Simulation summary

DFT (r2SCAN) gives BeCd5Te6 [P3m1] (under biaxial strain of +2.4% in the (11-20) plane) an electron effective mass of 0.11 m_0.
HSE12 predicts that Rb2ZnHgF6 [Fm-3m] has a volume of 16.3 Å3/atom.
PET-OMat-S (machine-learned potential) predicts that TaTiW2 [P42/mmc] has a formation energy per atom of 0.00 eV atom⁻¹.
SOGGA predicts that Cu2C3S3 [P-1] has an average DOS within approximately ±0.4 eV of the Fermi level of 0.229 states/eV per atom.
HSEsol gives PtAu [Cmmm] an average DOS within approximately ±0.4 eV of the Fermi level of 0.409 states/eV per atom.
EV93 predicts that SrSn2Te3 [Immm] has an electron effective mass of 0.13 m_0.
EV93 predicts that BaMn3O4 [Cmmm] has a calculated energy band gap of 0.00 eV.
HSE12s gives AuSbAs [P213] (P = 1 GPa) an average DOS within approximately ±0.4 eV of the Fermi level of 0.344 states/eV per atom.
rVV10+SOC predicts that C15 HfMo2 has an average DOS within approximately ±0.2 eV of the Fermi level of 0.546 states/eV per atom.
DFT-PBEsol predicts that GaAl2P3 [Cc] (-1% uniaxial strain along [100]) has an electron effective mass of 0.33 m_0.
SOGGA gives Sr4Cd5La [P4/mmm] a volume of 30.6 Å3/atom.
DFT (LDA) predicts that VMoP2 [P-6m2] (remark: doubtful: it includes the strain energy of another functional's geometry) has a formation energy per atom of -0.82 eV atom⁻¹.